complex of one oxygen vacancy and 2 fluorine atoms near the a-HfO2/a-SiO2 interface, 1.5 Å into the amorphous SiO2 from interface 1; r2SCAN (remark: one site in one model; shallow levels aren't counted); only stable charge state within the gap of amorphous HfO2: 0.00 e